Calculated properties

Task: estimate the rev-vdW-DF2 on r2SCAN+rVV10 geometries result for single Bi atom on freestanding pristine monolayer 1T-ZrS2 (remark: not checked against measurements; may not be converged).
Answer: barrier to pass through the sheet from its deepest site 3.00 eV

Q: What does LC-ωPBE-D3(BJ)/SMD//B3LYP-D4 give for the aqueous oxidation of the Ge-Ge bond of Ge(OGeH3)3-GeH3 (a cluster model of germanium under its native oxide) by H2O2 (3 further explicit waters, etchant at 1 mol/L, multistep oxidation) (remark: this method missed its lab check; in ωB97M-V/SMD it lies below a neighboring minimum, so is no barrier from that side)?
A: The Gibbs energy of the first transition state relative to the separated reactants (Ge-O forms and 2 H transfers, 25 °C) is 81.9 kJ/mol.

Q: What does DFT (PBEsol) give for a lone Mn adatom at a square-microfaceted A step on Al(111) (remark: the adatom is metastable, as it's lower once it enters or rearranges the surface)?
A: The energy at the step's foot relative to the terrace is -1.091 eV.

Q: What does optB88-vdW//rev-vdW-DF2 give for CHCHCHCHCCHCH adsorbed on η2-CuAl(001) terminated by Al and Cu (axes b < c < a) (remark: the same calculation in rev-vdW-DF2 missed its lab check)?
A: The formation energy (against CH4(g) and H2(g)) is 7.84 eV.

Task: estimate the r2SCAN+rVV10 result for antipolar orthorhombic (Pbca) Hf0.25Zr0.75O2 with Sc on 6.25% of the cation sites and compensating vacancies on 1.56% of the O sites (stress-free, one quasi-random Zr23Hf7Sc2O63 cell).
Answer: effective coordination number of Sc 6.3, mean bond length of Sc 2.143 Å, effective coordination number of Zr 6.8, mean bond length of Zr 2.146 Å, effective coordination number of Hf 6.7 and mean bond length of Hf 2.128 Å

Q: What does r2SCAN+rVV10//rev-vdW-DF2 give for atomic iodine on the Si-terminated (011) surface of PtSi (lattice axes b < a < c), precovered with 6.3 I atoms per nm² (1.58 nm² cell) (remark: the same calculation in rev-vdW-DF2 missed its lab check on clean surfaces; the surface itself rearranges)?
A: The adsorption energy (negative if bound) is -1.37 eV and the change in adsorption energy from the clean surface (positive if weaker) is 1.51 eV.

Q: What does HSE06 hybrid DFT give for a pair made of an oxygen vacancy defect and hafnium substituting for yttrium (Vac_O–Hf_Y) in cubic yttrium(III) oxide in Ia-3 (charge 0, spin 1/2, on the Y site with 6 O at a mean 2.28 Å, about C1 symmetry, nucleus: O with 4 Y at 2.24 to 2.31 Å, 4.46 Å from the atom with the most spin)?
A: The isotropic ¹⁷O hyperfine coupling a is -7.43 MHz, the axial ¹⁷O hyperfine coupling b (A∥ = a + 2b) is -1.83 MHz, the quadrupole coupling eQVzz/h of ¹⁷O is -0.77 MHz, the field-gradient asymmetry η is 0.63, the net spin on the atom (in its Voronoi cell) is 0.037 electrons and the net s spin on the atom (in its PAW sphere) is 0.001 electrons.

Task: estimate the HSE06 hybrid DFT result for the hydrogen interstitial (H_i) in 2H-tungsten disulphide (net spin 1 μB at charge 0 and 0 μB at charge -1) (remark: such values missed their lab check).
Answer: emission width at 0 K (electron capture at charge 0) 0.13 eV and emission width at 0 K (hole capture at charge -1) 0.11 eV

Q: What does r2SCAN meta-GGA give for iron substituting for lead (Fe_Pb) in orthorhombic lead zirconium oxide (on the 4g site with 4 O neighbours at a mean 2.50 Å) (remark: this charge state isn't settled)?
A: The Bader charge of the Fe atom (defect charge -4) is 0.04 e.

Task: estimate the transition-state theory on RPBE with r2SCAN+rVV10's prefactor result for an individual Al adatom on Ru(0001) at +3% (tensile) in-plane biaxial strain (remark: not checked against measurements).
Answer: rate per path of hopping in the easiest direction (25 °C) 1.1e+09 s⁻¹, rate per path of hopping in the easiest direction (100 °C) 5.7e+09 s⁻¹, rate per path of hopping in the easiest direction (250 °C) 3.7e+10 s⁻¹ and rate per path of hopping in the easiest direction (400 °C) 1.1e+11 s⁻¹

Q: What does TASK give for Zn on Al's site near the interface of amorphous Al2O3 on amorphous InGaZnO4 (0.4 Å into the amorphous Al2O3 from interface 2, at a site bonded to 4 O) (remark: one site in one model; a metastable level in HSE06; the glass itself may hold the carrier; not converged with the cell's size; the same calculation in HSE06 missed its lab check)?
A: The transition level above valence band of amorphous InGaZnO4 (0/-1) is 0.40 eV.

Q: What does LAK on r2SCAN+rVV10 geometries give for O-substituted 2H-MoTe2 (P63/mmc, 6.25% of the Te sublattice, 1.6×10²¹ dopants/cm³) (bulk layered crystal, periodic array of neutral dopants, at the undoped r2SCAN+rVV10 lattice, no spin-orbit coupling) (remark: not checked against measurements)?
A: The shift of the valence band edge on doping (aligned at the host's cores) is 0.327 eV, the spectral weight kept by the valence band edge is 61 %, the share of the valence band edge on O is 12 %, the shift of the conduction band edge on doping (aligned at the host's cores) is 0.120 eV, the spectral weight kept by the conduction band edge is 71 % and the share of the conduction band edge on O is 0.9 %.

Task: estimate the DFT (PBEsol) result for diffusion of the interstitial F along the (114)[1-10] symmetric tilt grain boundary in C11b WSi2 (remark: not checked against measurements; some host atoms leave their sites in the lowest form).
Answer: migration barrier (along [1-10]) 1.58 eV, migration barrier (along [22-1]) 1.59 eV, migration barrier in the easiest direction minus the bulk's 1.29 eV and migration barrier in the easiest direction minus the bulk's, plus the segregation energy -2.01 eV

Task: estimate the LDA on r2SCAN+rVV10 geometries result for a free-standing (010) slab of polar orthorhombic (Pca21) HfO2 with 6 cation layers (polar axis c, 2×1 cell, bare, doped with 1 Al for Hf and 1 interstitial H per 53 Å² cell, dopants in the outermost cation layer at the face with the higher vacuum level before doping) (remark: not checked against measurements).
Answer: solution energy (taking up corundum and H2O and giving off monoclinic HfO2) -1.097 eV per Al and change on doping in the vacuum-level step (face with the higher vacuum level before doping minus face with the lower vacuum level before doping) -0.94 eV

Q: What does harmonic transition-state theory on RPBE//rev-vdW-DF2 give for the surface reaction AlH(CH3)2(ads) → Al(CH3)2(ads) + H(ads) on Al/Ir-terminated IrAl(110) initially covered with 9.8 F adatoms per nm² (1.02 nm² cell) (remark: the layer has a lower arrangement that the search missed; the saddle has no imaginary mode on a rigid slab; the surface itself rearranges; the layer rearranges into a higher form than its reference, and a lower one may exist; the search may have missed a lower arrangement of the layer; may include a further rebuilding of the surface)?
A: The log10 of the reaction probability per collision from the gas (300 °C, if the layer doesn't block it) is 0.0.

Q: What does DLPNO-CCSD(T)/CBS//B3LYP-D4 plus ωB97M-V/SMD solvation give for the SiH(OH)2-SiH3 silicon model cluster with its Si-Si bond oxidized by H2O2 + F⁻ in aqueous solution (3 further explicit waters, etchant at 1 mol/L, its parts already together, multistep oxidation) (remark: this method missed its lab check)?
A: The Gibbs energy barrier at 25 °C (largest rise from the reactants or any minimum reached first) is 58.1 kJ/mol and the log10 of the Eyring rate per bond in s⁻¹ (25 °C, 1 mol/L of preassociated etchant) is 2.6.

Task: estimate the HSE06 hybrid DFT result for selenium substituting for nitrogen (Se_N) in aluminium nitride (charge 0, spin 1/2, about Cs symmetry, nucleus: Al with 4 N at 1.86 to 1.90 Å, 4.96 Å from the atom with the most spin, mean of 2 alike) (remark: the sign means little, as η is near 1).
Answer: quadrupole coupling eQVzz/h of ²⁷Al 2.33 MHz and field-gradient asymmetry η 0.97

Task: estimate the HSE06 on r2SCAN+rVV10 geometries result for γ-InSe (R3m) doped with Br on 3.12% of the Se sites (5.3×10²⁰ cm⁻³) (bulk layered crystal, periodic array of neutral dopants, site beside 3 In (in its layer's upper half, along z), at the undoped r2SCAN+rVV10 lattice, site symmetry 3m, no spin-orbit coupling) (remark: this method missed its lab check; another form is close in energy, and other methods may prefer it).
Answer: optical effective mass along c (undoped host with as many electrons in rigid bands) 0.320 m_e and optical effective mass perpendicular to c (undoped host with as many electrons in rigid bands) 0.336 m_e

Task: estimate the B2GP-PLYP-D3(BJ)//ωB97X-D3(BJ) result for the gas-phase dissociative ionization e⁻ + Sb(NEtMe)2(OH) → Sb(NEtMe)(OH)⁺ + NEtMe + 2 e⁻ (remark: not checked against measurements).
Answer: thermochemical threshold energy at 0 K 8.61 eV

Task: estimate the HSE06-D3//r2SCAN+rVV10 result for aniline adsorbed on fluorinated α-Al2O3(1-102), with 8.2 terminal F and 8.2 bridging F per nm² (coverage 0.82 per nm², intact) (remark: not checked against measurements; the surface is metastable, as it has a lower form; a bond of the surface opens).
Answer: adsorption energy (negative if bound) -2.46 eV

Task: estimate the RPBE//rev-vdW-DF2 result for Rh(CH2CHCH2)(CH2CHCH) adsorbed on Rh(100) (remark: the same calculation in rev-vdW-DF2 missed its lab check).
Answer: formation energy (against Rh(s), CH4(g) and H2(g)) 6.70 eV

Q: What does r2SCAN+rVV10 give for antipolar orthorhombic Pbca HfO2 with 1.56% uncompensated O vacancies on the O sites (clamped to the polar phase's (001) plane at 0% biaxial strain, in its own lowest orientation, Hf32O63 cell) (remark: not checked against measurements)?
A: The shortest edge of the pseudocubic cell is 4.993 Å, the middle edge of the pseudocubic cell is 5.017 Å and the longest edge of the pseudocubic cell is 5.230 Å.

Q: What does PBEsol ΔSCF on r2SCAN+rVV10 geometries give for a surface Co atom (bonded to 9 Co, and to Ti of the adsorbate; 0.1 Å below the adsorbate-free surface's top heavy atom; one of 2 alike) beside the adsorbed product of the step TiCl3* → TiCl2* + Cl* (earlier: TiCl4 dissociates at its bond to Cl) on clean Co(0001) surface (coverage 1.19 per nm²) (remark: its lab check passed, but had no case like this; its calibration, in a metal, may not carry over; the product may have lower forms; about the mean of a spin-split line)?
A: The core-level Co 2p3/2 binding energy (from the Fermi level, calibrated to one measured line) is 778.41 eV.

Task: estimate the HISS result for a Si dangling bond with C, C, N back bonds plus an extra Cl, near the interface of nitrided SiO2 and 4H-SiC(11-20) (0.7 Å into the 4H-SiC from interface 2) (remark: one site in one model; the site was built around H, so may be tight; a lower structure may be missing; not checked against measurements).
Answer: passivation reaction energy (negative if exothermic) exchanging atoms with Cl2 molecules (Fermi level at mid-gap of 4H-SiC) -2.77 eV and passivation reaction energy (negative if exothermic) from HCl, releasing 1/2 H2 (Fermi level at mid-gap of 4H-SiC) -1.75 eV